DFT-r2SCAN run on Mg6SSe5 (P31m) finished: incompressibility = 52 GPa